Simulation summary

BBr3 adsorbed on Mo(111) by detailed balance with unit sticking on optB88-vdW//rev-vdW-DF2 (remark: the same calculation in rev-vdW-DF2 missed its lab check on binding energies; some starts fell apart, so it may be short-lived) => log10 of the desorption rate constant in s⁻¹ (200 °C) -16.0, log10 of the desorption rate constant in s⁻¹ (300 °C) -10.4, log10 of the desorption rate constant in s⁻¹ (400 °C) -6.5